## CH3O adsorbed on Rh(211), periodic surface cell of 1.07 square nanometres
rev-vdW-DF2 results
remark: the surface itself rearranges
average formation energy per adsorbate at a coverage of 10.3 nm⁻², relative to gas-phase CH4, H2O and H2: 1.23 eV

## an adlayer of SiH3 on Ni/Si-terminated NiSi(010) (axes b < a < c), 1.16 nm² cell
r²SCAN+rVV10//rev-vdW-DF2 results
remark: not checked against measurements; the surface itself rearranges; at best metastable in rev-vdW-DF2
adsorbate formation energy averaged over the layer, 8.7 nm⁻², with chemical potentials set by SiH4(g) and H2(g): -0.45 eV

## an adlayer of NiCp on Ni(111), 0.85 nm² cell
r²SCAN+rVV10//rev-vdW-DF2 results
remark: not checked against measurements
mean formation energy per adsorbate at 1.2 per nm², against Ni(s), CH4(g) and H2(g): 5.86 eV
mean formation energy per adsorbate at 2.4 per nm², against Ni(s), CH4(g) and H2(g): 5.83 eV
mean formation energy per adsorbate at 3.5 per nm², against Ni(s), CH4(g) and H2(g): 5.80 eV
mean formation energy per adsorbate at 4.7 per nm², against Ni(s), CH4(g) and H2(g): 6.15 eV

## C-covered Al3Ta(110) surface with Al termination (atomic C adlayer), periodic surface cell of 1.4 square nanometres
RPBE//rev-vdW-DF2 results
remark: not checked against measurements; the surface itself rearranges; lies above a mixture of thinner and denser layers in rev-vdW-DF2
adsorbate formation energy averaged over the layer, 2.2 nm⁻², with chemical potentials set by CH4(g) and H2(g): 2.88 eV
adsorbate formation energy averaged over the layer, 4.3 nm⁻², with chemical potentials set by CH4(g) and H2(g): 2.74 eV
adsorbate formation energy averaged over the layer, 6.5 nm⁻², with chemical potentials set by CH4(g) and H2(g): 2.59 eV
adsorbate formation energy averaged over the layer, 8.6 nm⁻², with chemical potentials set by CH4(g) and H2(g): 2.54 eV